DFT results

revPBE+D3(BJ) predicts that a thin film exposing the (0001) face of silicon nitride (~7 Å thick, outermost N replaced by As) has an ionization energy of 5.16 eV.
r²SCAN gives a thin film exposing the (10$\bar{1}$0) face of cadmium selenide (~11 Å thick, outermost Se replaced by Te) an ionization energy of 5.28 eV.